Relaxed structures from a DFT study of H2 adsorbed on bare rutile SnO2(110)

They can include metastable forms and reference structures, such as a clean host or a free molecule. Learned potentials proposed many of the starting structures, and made any amorphous part.

A slab (H2O96Sn48), relaxed in r2SCAN+rVV10 with the first 72 atoms held:
146
Lattice="11.7086 0 0 4.0184 10.9974 0 0 0 30" pbc="T T F"
O 7.163 0.916 5
O 9.784 2.749 5
O 12.405 4.582 5
O 3.318 6.415 5
O 5.939 8.248 5
O 8.56 10.081 5
Sn 5.852 0 6.164
Sn 8.473 1.833 6.164
Sn 11.095 3.666 6.164
Sn 13.716 5.498 6.164
Sn 4.628 7.331 6.164
Sn 7.25 9.164 6.164
O 9.682 0.104 6.285
O 4.644 1.728 6.286
O 12.303 1.937 6.285
O 7.265 3.561 6.286
O 3.216 3.77 6.285
O 9.886 5.394 6.286
O 5.837 5.603 6.285
O 12.507 7.226 6.286
O 8.458 7.436 6.285
O 3.42 9.059 6.286
O 11.079 9.269 6.285
O 6.041 10.892 6.286
Sn 11.706 0 6.57
Sn 2.619 1.833 6.57
Sn 5.24 3.666 6.57
Sn 7.861 5.498 6.57
Sn 10.482 7.331 6.57
Sn 13.104 9.164 6.57
O 7.163 0.916 7.616
O 9.784 2.749 7.616
O 12.405 4.582 7.616
O 3.318 6.415 7.616
O 5.939 8.248 7.616
O 8.56 10.08 7.616
O 11.706 0 8.556
O 2.619 1.833 8.556
O 5.24 3.666 8.556
O 7.861 5.499 8.556
O 10.482 7.332 8.556
O 13.103 9.165 8.556
Sn 7.163 0.916 9.634
Sn 9.784 2.749 9.634
Sn 12.405 4.582 9.634
Sn 3.317 6.415 9.634
Sn 5.939 8.248 9.634
Sn 8.56 10.081 9.634
O 9.226 0.756 9.745
O 5.099 1.077 9.744
O 11.848 2.589 9.745
O 7.72 2.91 9.744
O 2.76 4.421 9.745
O 10.341 4.743 9.744
O 5.381 6.254 9.745
O 12.962 6.576 9.744
O 8.002 8.087 9.745
O 3.875 8.409 9.744
O 10.623 9.92 9.745
O 6.496 10.242 9.744
Sn 1.308 0.916 9.898
Sn 3.929 2.749 9.898
Sn 6.551 4.582 9.898
Sn 9.172 6.415 9.898
Sn 11.793 8.248 9.898
Sn 14.414 10.081 9.898
O 11.706 0 11.166
O 2.619 1.833 11.166
O 5.24 3.666 11.166
O 7.861 5.498 11.166
O 10.482 7.331 11.166
O 13.104 9.164 11.166
O 7.16 0.915 11.718
O 9.784 2.75 11.717
O 12.405 4.583 11.719
O 3.316 6.415 11.717
O 5.941 8.25 11.718
O 8.559 10.081 11.721
Sn 8.473 1.833 12.982
Sn 11.094 3.666 12.986
Sn 13.715 5.499 12.986
Sn 4.628 7.332 12.982
Sn 7.251 9.166 12.993
Sn 9.868 10.996 12.992
O 9.642 0.161 13.139
O 4.682 1.673 13.143
O 12.263 1.994 13.139
O 7.304 3.505 13.139
O 3.176 3.827 13.139
O 9.925 5.337 13.14
O 5.797 5.66 13.139
O 12.547 7.17 13.14
O 8.419 7.492 13.143
O 3.459 9.004 13.139
O 11.04 9.324 13.143
O 6.08 10.838 13.143
Sn 11.706 0 13.249
Sn 2.618 1.834 13.25
Sn 5.24 3.666 13.249
Sn 7.861 5.498 13.249
Sn 10.483 7.331 13.249
Sn 13.104 9.165 13.249
O 7.166 0.919 14.324
O 9.784 2.75 14.329
O 12.405 4.582 14.329
O 3.317 6.415 14.329
O 5.935 8.245 14.324
O 8.56 10.081 14.34
O 11.702 0.002 15.267
O 2.612 1.842 15.268
O 5.239 3.67 15.267
O 7.862 5.495 15.267
O 10.488 7.323 15.267
O 13.107 9.163 15.267
Sn 7.165 0.918 16.306
Sn 9.786 2.75 16.312
Sn 12.405 4.582 16.312
Sn 3.316 6.414 16.312
Sn 5.936 8.246 16.306
Sn 8.56 10.081 16.334
O 9.189 0.813 16.599
O 5.144 1.026 16.584
O 11.811 2.645 16.606
O 7.761 2.856 16.598
O 2.72 4.475 16.605
O 10.382 4.689 16.605
O 5.34 6.309 16.599
O 12.999 6.519 16.605
O 7.958 8.138 16.583
O 3.912 8.351 16.598
O 10.592 9.98 16.583
O 6.529 10.182 16.584
Sn 1.309 0.913 16.714
Sn 3.932 2.747 16.714
Sn 6.551 4.582 16.719
Sn 9.169 6.417 16.713
Sn 11.792 8.251 16.713
Sn 14.414 10.081 16.719
O 2.639 1.804 17.882
O 5.24 3.663 17.884
O 7.861 5.5 17.883
O 10.461 7.362 17.882
O 13.102 9.165 17.884
O 4.018 10.996 17.884
H 8.788 9.754 18.825
H 8.356 10.374 18.833

A slab (H2O96Sn48), relaxed in r2SCAN+rVV10 with the first 72 atoms held:
146
Lattice="11.7086 0 0 4.0184 10.9974 0 0 0 30" pbc="T T F"
O 7.163 0.916 5
O 9.784 2.749 5
O 12.405 4.582 5
O 3.318 6.415 5
O 5.939 8.248 5
O 8.56 10.081 5
Sn 5.852 0 6.164
Sn 8.473 1.833 6.164
Sn 11.095 3.666 6.164
Sn 13.716 5.498 6.164
Sn 4.628 7.331 6.164
Sn 7.25 9.164 6.164
O 9.682 0.104 6.285
O 4.644 1.728 6.286
O 12.303 1.937 6.285
O 7.265 3.561 6.286
O 3.216 3.77 6.285
O 9.886 5.394 6.286
O 5.837 5.603 6.285
O 12.507 7.226 6.286
O 8.458 7.436 6.285
O 3.42 9.059 6.286
O 11.079 9.269 6.285
O 6.041 10.892 6.286
Sn 11.706 0 6.57
Sn 2.619 1.833 6.57
Sn 5.24 3.666 6.57
Sn 7.861 5.498 6.57
Sn 10.482 7.331 6.57
Sn 13.104 9.164 6.57
O 7.163 0.916 7.616
O 9.784 2.749 7.616
O 12.405 4.582 7.616
O 3.318 6.415 7.616
O 5.939 8.248 7.616
O 8.56 10.08 7.616
O 11.706 0 8.556
O 2.619 1.833 8.556
O 5.24 3.666 8.556
O 7.861 5.499 8.556
O 10.482 7.332 8.556
O 13.103 9.165 8.556
Sn 7.163 0.916 9.634
Sn 9.784 2.749 9.634
Sn 12.405 4.582 9.634
Sn 3.317 6.415 9.634
Sn 5.939 8.248 9.634
Sn 8.56 10.081 9.634
O 9.226 0.756 9.745
O 5.099 1.077 9.744
O 11.848 2.589 9.745
O 7.72 2.91 9.744
O 2.76 4.421 9.745
O 10.341 4.743 9.744
O 5.381 6.254 9.745
O 12.962 6.576 9.744
O 8.002 8.087 9.745
O 3.875 8.409 9.744
O 10.623 9.92 9.745
O 6.496 10.242 9.744
Sn 1.308 0.916 9.898
Sn 3.929 2.749 9.898
Sn 6.551 4.582 9.898
Sn 9.172 6.415 9.898
Sn 11.793 8.248 9.898
Sn 14.414 10.081 9.898
O 11.706 0 11.166
O 2.619 1.833 11.166
O 5.24 3.666 11.166
O 7.861 5.498 11.166
O 10.482 7.331 11.166
O 13.104 9.164 11.166
O 7.165 0.918 11.718
O 9.784 2.749 11.721
O 12.402 4.581 11.718
O 3.317 6.416 11.717
O 5.938 8.248 11.718
O 8.559 10.081 11.718
Sn 5.852 0 12.983
Sn 8.475 1.834 12.992
Sn 11.092 3.664 12.992
Sn 13.715 5.498 12.983
Sn 4.628 7.332 12.986
Sn 7.249 9.165 12.986
O 9.643 0.16 13.143
O 4.683 1.672 13.139
O 12.264 1.993 13.142
O 7.304 3.506 13.144
O 3.176 3.827 13.139
O 9.924 5.338 13.144
O 5.797 5.66 13.139
O 12.546 7.171 13.139
O 8.418 7.493 13.139
O 3.459 9.003 13.14
O 11.039 9.325 13.138
O 6.081 10.836 13.14
Sn 11.707 -0.001 13.25
Sn 2.619 1.833 13.249
Sn 5.24 3.666 13.249
Sn 7.86 5.499 13.249
Sn 10.482 7.332 13.249
Sn 13.103 9.164 13.249
O 7.159 0.913 14.324
O 9.784 2.749 14.339
O 12.409 4.585 14.324
O 3.318 6.415 14.329
O 5.939 8.248 14.329
O 8.559 10.08 14.329
O 2.622 1.831 15.267
O 5.236 3.669 15.267
O 7.855 5.508 15.267
O 10.481 7.336 15.267
O 13.104 9.161 15.267
O 4.022 10.989 15.267
Sn 7.16 0.915 16.306
Sn 9.784 2.749 16.333
Sn 12.407 4.584 16.306
Sn 3.319 6.416 16.312
Sn 5.939 8.248 16.312
Sn 8.558 10.08 16.312
O 9.181 0.806 16.583
O 5.136 1.02 16.597
O 11.815 2.648 16.583
O 7.753 2.851 16.583
O 2.723 4.479 16.599
O 10.385 4.692 16.584
O 5.344 6.311 16.606
O 13.003 6.521 16.597
O 7.962 8.141 16.606
O 3.915 8.355 16.604
O 10.582 9.975 16.599
O 6.532 10.185 16.604
Sn 1.307 0.92 16.713
Sn 3.929 2.749 16.718
Sn 6.551 4.579 16.713
Sn 9.174 6.413 16.714
Sn 11.793 8.248 16.719
Sn 14.411 10.083 16.713
O 11.685 0.03 17.882
O 2.617 1.833 17.883
O 5.242 3.664 17.883
O 7.881 5.471 17.882
O 10.483 7.329 17.883
O 13.104 9.166 17.883
H 10 2.434 18.83
H 9.568 3.053 18.839

A slab (H2O96Sn48), relaxed in r2SCAN+rVV10 with the first 72 atoms held:
146
Lattice="11.7086 0 0 4.0184 10.9974 0 0 0 30" pbc="T T F"
O 7.163 0.916 5
O 9.784 2.749 5
O 12.405 4.582 5
O 3.318 6.415 5
O 5.939 8.248 5
O 8.56 10.081 5
Sn 5.852 0 6.164
Sn 8.473 1.833 6.164
Sn 11.095 3.666 6.164
Sn 13.716 5.498 6.164
Sn 4.628 7.331 6.164
Sn 7.25 9.164 6.164
O 9.682 0.104 6.285
O 4.644 1.728 6.286
O 12.303 1.937 6.285
O 7.265 3.561 6.286
O 3.216 3.77 6.285
O 9.886 5.394 6.286
O 5.837 5.603 6.285
O 12.507 7.226 6.286
O 8.458 7.436 6.285
O 3.42 9.059 6.286
O 11.079 9.269 6.285
O 6.041 10.892 6.286
Sn 11.706 0 6.57
Sn 2.619 1.833 6.57
Sn 5.24 3.666 6.57
Sn 7.861 5.498 6.57
Sn 10.482 7.331 6.57
Sn 13.104 9.164 6.57
O 7.163 0.916 7.616
O 9.784 2.749 7.616
O 12.405 4.582 7.616
O 3.318 6.415 7.616
O 5.939 8.248 7.616
O 8.56 10.08 7.616
O 11.706 0 8.556
O 2.619 1.833 8.556
O 5.24 3.666 8.556
O 7.861 5.499 8.556
O 10.482 7.332 8.556
O 13.103 9.165 8.556
Sn 7.163 0.916 9.634
Sn 9.784 2.749 9.634
Sn 12.405 4.582 9.634
Sn 3.317 6.415 9.634
Sn 5.939 8.248 9.634
Sn 8.56 10.081 9.634
O 9.226 0.756 9.745
O 5.099 1.077 9.744
O 11.848 2.589 9.745
O 7.72 2.91 9.744
O 2.76 4.421 9.745
O 10.341 4.743 9.744
O 5.381 6.254 9.745
O 12.962 6.576 9.744
O 8.002 8.087 9.745
O 3.875 8.409 9.744
O 10.623 9.92 9.745
O 6.496 10.242 9.744
Sn 1.308 0.916 9.898
Sn 3.929 2.749 9.898
Sn 6.551 4.582 9.898
Sn 9.172 6.415 9.898
Sn 11.793 8.248 9.898
Sn 14.414 10.081 9.898
O 11.706 0 11.166
O 2.619 1.833 11.166
O 5.24 3.666 11.166
O 7.861 5.498 11.166
O 10.482 7.331 11.166
O 13.104 9.164 11.166
O 7.186 0.946 11.724
O 12.369 4.57 11.724
O 3.328 6.407 11.711
O 5.946 8.237 11.718
O 8.564 10.068 11.711
O 9.777 2.759 11.758
Sn 5.86 0.006 12.955
Sn 13.707 5.493 12.956
Sn 4.626 7.331 12.984
Sn 7.25 9.166 12.984
O 4.678 1.669 13.114
Sn 8.495 1.846 13.068
Sn 11.075 3.65 13.068
O 3.171 3.823 13.117
O 12.551 7.174 13.114
O 3.461 8.999 13.126
O 11.045 9.329 13.116
O 6.084 10.833 13.126
O 9.648 0.154 13.159
Sn 2.618 1.83 13.249
O 12.268 1.986 13.159
O 7.299 3.52 13.188
Sn 5.228 3.659 13.222
O 9.912 5.348 13.187
Sn 7.86 5.5 13.249
O 5.802 5.659 13.162
Sn 10.493 7.34 13.222
O 8.417 7.488 13.162
Sn 13.106 9.164 13.249
Sn 4.019 10.994 13.251
O 7.127 0.902 14.309
O 12.43 4.611 14.309
O 3.319 6.411 14.32
O 5.938 8.249 14.325
O 8.563 10.079 14.32
O 9.783 2.751 14.454
O 5.164 3.663 15.231
O 10.511 7.402 15.231
O 2.655 1.801 15.266
O 7.834 5.537 15.317
O 13.121 9.119 15.266
O 4.055 10.942 15.264
Sn 7.141 0.909 16.287
Sn 12.419 4.6 16.287
Sn 3.326 6.417 16.304
Sn 5.932 8.257 16.302
Sn 8.556 10.074 16.304
O 9.127 0.742 16.48
O 11.894 2.678 16.48
O 7.672 2.852 16.489
O 10.412 4.768 16.489
O 5.122 1.014 16.606
Sn 9.798 2.728 16.57
O 2.739 4.487 16.603
Sn 6.489 4.52 16.582
O 5.373 6.3 16.596
Sn 9.251 6.452 16.582
O 13.014 6.532 16.606
O 7.962 8.11 16.596
O 3.922 8.343 16.629
O 10.569 9.963 16.603
O 6.541 10.175 16.629
Sn 1.3 0.936 16.701
Sn 3.907 2.735 16.733
Sn 11.815 8.264 16.734
Sn 14.399 10.095 16.701
O 11.666 0.057 17.862
O 2.617 1.812 17.901
O 5.241 3.69 17.865
O 7.862 5.497 17.864
O 10.459 7.34 17.865
O 13.124 9.159 17.901
H 9.756 2.789 18.291
H 8.119 5.129 18.717
